DFT results

Calculations on Ba8InGa2 (Imm2) with r²SCAN yield a formation enthalpy of -0.30 eV atom⁻¹. Calculations on CaSe2O5 (Pbcn) with r²SCAN yield a formation enthalpy of -1.56 eV atom⁻¹. Calculations on LaMnFeO5 (Pbam) with r²SCAN+U yield a formation enthalpy of -2.50 eV atom⁻¹. Calculations on Cs2Sr2NpS6 (C2/m) with r²SCAN+rVV10 yield a formation enthalpy of -1.78 eV atom⁻¹. Calculations on La2AuAlSe5 (Cmc21) with r²SCAN+rVV10 yield a formation enthalpy of -1.54 eV atom⁻¹. With r²SCAN, we obtain for CaPtIn5 (P4/mmm) a formation enthalpy of -0.50 eV atom⁻¹. With r²SCAN, we obtain for Nb4GeC2Sb (P-6m2) a formation enthalpy of -0.53 eV atom⁻¹. With r²SCAN, we obtain for Y2Zn15Ga2 (R-3m) a formation enthalpy of -0.28 eV atom⁻¹. With r²SCAN, we obtain for LaRh5SbP2 (P4/mmm) a formation enthalpy of -0.87 eV atom⁻¹. With r²SCAN+rVV10, we obtain for ordered KHg0.5Cd0.5Br3 (R3) a formation enthalpy of -1.24 eV atom⁻¹. With r²SCAN, we obtain for Sc2Ir5SnSi2 (P4/mbm) a formation enthalpy of -0.89 eV atom⁻¹. Calculations on TaMnFe2C (P4/mmm) with r²SCAN yield a formation enthalpy of 0.05 eV atom⁻¹. Calculations on MnNi14As (P4/mmm) with r²SCAN yield a formation enthalpy of -0.06 eV atom⁻¹. With r²SCAN, we obtain for Zr6MnRu5 (Immm) a formation enthalpy of -0.59 eV atom⁻¹. Calculations on Li3Ho2YTe6 (C2/m) with r²SCAN+rVV10 yield a formation enthalpy of -1.52 eV atom⁻¹. Calculations on Na2MoO2F4 (P21/c) with r²SCAN yield a formation enthalpy of -2.74 eV atom⁻¹. With r²SCAN, we obtain for ScPdSn (P-62m) a formation enthalpy of -0.88 eV atom⁻¹. With r²SCAN, we obtain for La2ZnGa3Al4 (P-4m2) a formation enthalpy of -0.51 eV atom⁻¹. Calculations on Sc2Fe3Co (P63/mmc) with r²SCAN yield a formation enthalpy of -0.23 eV atom⁻¹. With r²SCAN, we obtain for Co2CrGe (P4/mmm) a formation enthalpy of -0.01 eV atom⁻¹. With r²SCAN+U, we obtain for BaCoPuO5 (C2/c) a formation enthalpy of -2.48 eV atom⁻¹. With r²SCAN+rVV10, we obtain for Ca4SbI5 (C2/m) a formation enthalpy of -1.72 eV atom⁻¹. Calculations on CoPtGe4 (R-3m) with r²SCAN yield a formation enthalpy of -0.15 eV atom⁻¹. With r²SCAN+rVV10, we obtain for Er7FeI12 (R-3) a formation enthalpy of -1.34 eV atom⁻¹. With r²SCAN, we obtain for CaAu6Zn6 (Immm) a formation enthalpy of -0.37 eV atom⁻¹. With r²SCAN+rVV10, we obtain for TiTaF (Cm) a formation enthalpy of -1.61 eV atom⁻¹. Calculations on C8H20CdI4N2 (P2/c) with r²SCAN+rVV10 yield a formation enthalpy of -0.24 eV atom⁻¹. Calculations on BaCrCoP2 (I-4m2) with r²SCAN yield a formation enthalpy of -0.86 eV atom⁻¹. Calculations on C16H12FNO5S (P-1) with r²SCAN+rVV10 yield a formation enthalpy of -0.28 eV atom⁻¹. Calculations on Ir2NiGa (P4/mmm) with r²SCAN yield a formation enthalpy of -0.23 eV atom⁻¹. With r²SCAN, we obtain for La2Zn7Ge (P-4m2) a formation enthalpy of -0.42 eV atom⁻¹. With r²SCAN+rVV10, we obtain for Ce(HPO3)2 (P-3m1) a formation enthalpy of -2.27 eV atom⁻¹.